Simulation summary

r2SCAN predicts that an O vacancy plus H close to the interface between monoclinic-phase HfO2(001) and amorphous SiO2 (at a depth of 0.2 Å in monoclinic HfO2 from interface 1) (remark: one site in one model; a metastable level in HSE06; the passivant doesn't stay bonded at the defect; includes a wider rearrangement of the stack; its depth differs with its charge; the same calculation in HSE06 missed its lab check) has a defect level (+3/+2) measured from the valence band edge of monoclinic HfO2 of 3.87 eV.